Calculated properties

TiSi (titanium monosilicide) (space group Pnma, orthorhombic), Cd diffusion by exchange with a vacancy, on Si's site, paired with a vacancy of Si, axes b < c < a, rich limits set by the pure elements or spontaneous vacancies, ignoring other compounds by RPBE on r²SCAN geometries (remark: the same calculation in r2SCAN missed its lab check; an upper bound; diffusion in real samples may be far faster) -> activation energy for diffusion including vacancy formation in the titanium-rich limit 3.85 eV, activation energy for diffusion including vacancy formation in the silicon-rich limit 5.33 eV
TaN (tantalum nitride) (space group P6̄2m, hexagonal), Bi diffusion by exchange with a vacancy, on Ta's site, paired with a vacancy of Ta, rich limits set by the pure elements or spontaneous vacancies, ignoring other compounds by PBEsol on r²SCAN geometries (remark: the same calculation in r2SCAN missed its lab check; may not be converged with the cell's size; diffusion in real samples may be far faster) -> activation energy for diffusion including vacancy formation in the tantalum-rich limit 7.66 eV, activation energy for diffusion including vacancy formation in the nitrogen-rich limit 4.97 eV
IrSi (space group Pnma), Ag migration by the vacancy mechanism, on Si's site, paired with a vacancy of Si, axes b < a < c, rich limits set by the pure elements or spontaneous vacancies, ignoring other compounds by PBEsol on r²SCAN geometries (remark: the same calculation in r2SCAN missed its lab check; diffusion in real samples may be far faster) -> activation energy for diffusion including vacancy formation in the iridium-rich limit 2.84 eV, activation energy for diffusion including vacancy formation in the silicon-rich limit 4.30 eV
Al₃Sc (scandium trialuminide) (space group Pm3̄m, cubic), Be diffusion by exchange with a vacancy, on Al's site, paired with a vacancy of Al, rich limits set by the pure elements or spontaneous vacancies, ignoring other compounds by PBEsol on r²SCAN geometries (remark: the same calculation in r2SCAN missed its lab check; diffusion in real samples may be far faster) -> activation energy for diffusion including vacancy formation in the aluminum-rich limit 2.68 eV, activation energy for diffusion including vacancy formation in the scandium-rich limit 2.04 eV
TiTaN₂ (space group I4₁/amd, tetragonal), diffusion of N-site Zn via N vacancies, an ordered alloy by RPBE on r²SCAN geometries (remark: the same calculation in r2SCAN missed its lab check; diffusion in real samples may be far faster) -> Q with thermal equilibrium vacancies (relative to N₂) 3.47 eV
Ti (space group P63/mmc), Fe migration by the vacancy mechanism, on Ti's site, paired with a vacancy of Ti by RPBE on r²SCAN geometries (remark: the same calculation in r2SCAN missed its lab check on differences between solutes; a lower path may be missing) -> activation energy of diffusion with equilibrium vacancies 2.65 eV, activation energy for diffusion with a frozen-in vacancy concentration 0.56 eV
RhAl (rhodium aluminide) (space group Pm3̄m, cubic), Cu diffusion by exchange with a vacancy, on Al's site, paired with a vacancy of Al, rich limits set by the pure elements or spontaneous vacancies, ignoring other compounds by optB86b-vdW on r²SCAN geometries (remark: the same calculation in r2SCAN missed its lab check; diffusion in real samples may be far faster) -> activation energy for diffusion including vacancy formation in the rhodium-rich limit 2.37 eV, activation energy for diffusion including vacancy formation in the aluminum-rich limit 4.10 eV
W₂C (ditungsten carbide) (space group P3̄1m, trigonal), Ta diffusion by exchange with a vacancy, on W's site, paired with a vacancy of W, rich limits set by the pure elements or spontaneous vacancies, ignoring other compounds by optB86b-vdW on r²SCAN geometries (remark: the same calculation in r2SCAN missed its lab check; diffusion in real samples may be far faster) -> activation energy for diffusion including vacancy formation in the tungsten-rich limit 4.67 eV, activation energy for diffusion including vacancy formation in the carbon-rich limit 4.60 eV
V2AlC (space group P63/mmc), Mn migration by the vacancy mechanism, on Al's site, paired with a vacancy of Al by optB86b-vdW on r²SCAN geometries (remark: the same calculation in r2SCAN missed its lab check; diffusion in real samples may be far faster) -> Q with thermal equilibrium vacancies (relative to bulk Al) 3.83 eV
Ru₂Al₃ (space group I4/mmm, tetragonal), W diffusion by exchange with a vacancy, on Al's site, paired with a vacancy of Al, rich limits set by the pure elements or spontaneous vacancies, ignoring other compounds by RPBE on r²SCAN geometries (remark: the same calculation in r2SCAN missed its lab check; diffusion in real samples may be far faster) -> activation energy for diffusion including vacancy formation in the ruthenium-rich limit 3.02 eV, activation energy for diffusion including vacancy formation in the aluminum-rich limit 4.15 eV
WSi₂ (tungsten disilicide) (space group I4/mmm, tetragonal), Ca diffusion by exchange with a vacancy, on Si's site, paired with a vacancy of Si, rich limits set by the pure elements or spontaneous vacancies, ignoring other compounds by optB86b-vdW on r²SCAN geometries (remark: the same calculation in r2SCAN missed its lab check; may not be converged with the cell's size; diffusion in real samples may be far faster) -> activation energy for diffusion including vacancy formation in the tungsten-rich limit 1.98 eV, activation energy for diffusion including vacancy formation in the silicon-rich limit 2.44 eV
Nb₄N₃ (space group I4/mmm, tetragonal), Si diffusion by exchange with a vacancy, on Nb's site, paired with a vacancy of Nb, rich limits set by the pure elements or spontaneous vacancies, ignoring other compounds by DFT-r2SCAN (remark: this method missed its lab check; diffusion in real samples may be far faster) -> activation energy for diffusion including vacancy formation in the niobium-rich limit 4.65 eV, activation energy for diffusion including vacancy formation in the nitrogen-rich limit 3.02 eV